1. ordered Sr$_{0.25}$Ca$_{0.75}$Te$_{0.75}$S$_{0.25}$ (Amm2): vdW-DF-cx energy of mixing from SrCa3S4 and SrCa3Te4 in the Cmmm structure 40.36 meV/atom